| Crystal | System | Method | Remark | Enthalpy of mixing from the two-dimensional end members TiS2 and TiSe2 of the same structure type [meV/atom] |
|---|---|---|---|---|
| TiSeS | sheet | PBEsol | doubtful: it includes the strain energy of another functional's geometry | -8.507 |